Simulation summary

According to r²SCAN, CsZnScSe3 (Cmcm) has a theoretical min. direct gap of 2.06 eV.
According to r²SCAN, AgCs2BAs2 (C2/m) has a ρ of 4.18 g cm⁻³, an energy relative to competing phases of 200 meV per atom and a cohesive energy per atom of 2.95 eV per atom.
At the r2SCAN+rVV10 level, cubic MoBaO3 shows a maximum local moment m_max of 0.81 μB, a magnetic polarization J of 0.00 T and a magnitude of the spin polarisation P at the Fermi energy of 0.0 %.
At the HSE06 level, Bi2Pb4O7 (C2/m) shows a theoretical electronic band gap of 2.29 eV.